At the HSE06 hybrid DFT level, the complex formed by substitutional Sr on the Hf site and substitutional Ta on the Hf site (Sr_Hf–Ta_Hf) in monoclinic HfO₂ (P2₁/c) (charge -2, spin 1/2, about C1 symmetry, nucleus: Sr with 7 O at 2.28 to 2.47 Å, part of the defect, 3.32 Å from the atom with the most spin) shows a ⁸⁷Sr quadrupolar coupling constant C_Q of 41.1 MHz, an EFG asymmetry parameter η of 0.74 and an atomic spin population (Voronoi partitioning) of 0.001 electrons.
According to r2SCAN on HSE06 geometries, Na on Sr's site next to Na on Sr's site in tetragonal SrTiO3 (I4/mcm) (charge -1, spin 1/2, about C1 symmetry, nucleus: Sr with 12 O at 2.63 to 2.92 Å, 2.92 Å from the atom with the most spin) (remark: this charge is never the stable one; some of the distortion may be the host's own) has a ⁸⁷Sr quadrupolar coupling constant C_Q of 8.27 MHz and an atomic spin population (Voronoi partitioning) of -0.003 electrons.